DFT results

When MgCoC (P4/nmm) is calculated with GGA-PBEsol, the mean atomic volume is 12 Å³ per atom.
We ran a learned potential, on a structure that the potential relaxed and DFT didn't on ZnSnWSe5 (P21/c) and found that its V_MLIP (MLIP-relaxed geometry, not DFT-relaxed) is 28.70 Å³ per atom, its MLIP formation energy (MLIP-relaxed structure, no DFT relaxation) is -0.305 eV/atom and its ΔE_MLIP vs. competing phases (MLIP-relaxed, not DFT-relaxed) is 325 meV per atom.
When HgBeSe2 (I-42d, No. 122) is calculated with r²SCAN with spin-orbit coupling, the r2SCAN overall share of valence-band-edge spins along a single axis is 50 %, the CB-edge spin splitting Δc from r2SCAN is 0.000 meV, the linear spin-splitting coefficient at the conduction band minimum (r2SCAN) is 0.03 eV Å, the Rashba-like share of the spin pattern at the bottom of the conduction band (r2SCAN meta-GGA) is 0.00 % and the valley splitting at the valence band maximum (r2SCAN) is 0.000 meV.
We ran r²SCAN on MoCoSi (Cmcm, No. 63) and found that its calculated Eg is 0.0 eV.